First-principles data

Crystal & Case & Functional & Remark & Stable charge with the Fermi level at the VBM of GaAs [e] & Stable charge with the Fermi level at the CBM of GaAs [e] \\
\hline
As_Ga near the HfO$_2$/GaAs(110) interface & 1.1 Å deep in GaAs, measured from interface 2 (lower (110) face of GaAs against HfO$_2$), 3 As + 1 O neighbours & r²SCAN & one site in one model; shallow levels aren't counted; includes a wider rearrangement of the stack; the defect moves or rebonds away from this site & 0.00 & -2 \\